Computed values

Q: What does r²SCAN give for CrBr2 (space group P4_2/mnm)?
A: The magnetic moment per atom is 1.33 Bohr magnetons per atom.